First-principles data

Formula, Symmetry, Case, Functional, Result
KYS₂, "R3̄m, rhombohedral", at 2 GPa, DFT (PBEsol), C33 88.58 GPa; C44 35.55 GPa; polycrystalline Poisson's ratio ν (Hill average) 0.252; aggregate compressional wave velocity VP 5.509 km s⁻¹; transverse elastic wave velocity in the polycrystal 3.171 km s⁻¹; Debye temperature from elastic constants 363.4 K
Sc₂InN₃, "I4/mmm, tetragonal", +1.2% uniaxial strain along [001], DFT (PBEsol), C33 297.0 GPa; C44 135.4 GPa; total energy per atom referenced to zero strain 1.300 meV per atom; applied uniaxial stress (σ > 0 for tension) 3.098 GPa; polycrystalline Poisson's ratio ν (Hill average) 0.225; aggregate compressional wave velocity VP 7.929 km s⁻¹
YAuO₂, "P6₃/mmc, hexagonal", -, DFT (PBEsol), C33 291.7 GPa; C44 7.89 GPa; polycrystalline Poisson's ratio ν (Hill average) 0.397
Hf₂NbCN₂, "P3m1, trigonal", -, DFT (PBEsol), C33 475.5 GPa; C44 216.9 GPa; orientationally averaged unscreened plasma frequency 6.659 eV; in-plane Drude plasma frequency 7.001 eV; intraband plasma frequency ωp (E ∥ c) 5.915 eV; orientation-averaged ρλ product 9.030 10⁻¹⁶ Ω m²